At the r2SCAN meta-GGA level, MnPd₃Cu₄ (#25) shows an incompressibility of 159 GPa. At the r2SCAN meta-GGA level, Y₄SbS₂ (#63) shows an incompressibility of 81 GPa.